Computed values

At the r2SCAN on r2SCAN+rVV10 geometries level, a free-standing ZrO₂ slab (parent phase: antipolar orthorhombic Pbca, orientation: (001), cation layers: 6) (planes indexed in a 10.1 × 5.3 × 5.1 Å lattice, bare surfaces, 1 strontium replacing zirconium and 1 oxygen vacancy per 53 Å² cell, dopants in the middle of the film) (remark: not checked against measurements; the doped film is only metastable; includes a rearrangement of a face) shows a doping reaction energy (reactant: rock-salt SrO, by-product: monoclinic ZrO₂) of 0.804 eV per Sr and an abs. change in face-to-face E_vac offset (doped vs. undoped) of 0.30 eV. According to ωB97M-V/SMD//B3LYP-D4, F⁻-induced rupture of the Si–Si bond in the model silicon cluster SiH₂(OH)-SiH₃ in water with NH₄⁺ present (3 additional explicit water molecules, 1 M preassociated etchant, associative pathway) (remark: this method missed its lab check; the change with temperature is unreliable) has an effective activation Gibbs energy at 80 °C (maximum rise above the lowest preceding minimum, reactants included) of 65.3 kJ mol⁻¹ and a lg(k/s⁻¹) per bond from Eyring theory at 80 °C and c(preassociated etchant) = 1 mol/L of 3.2.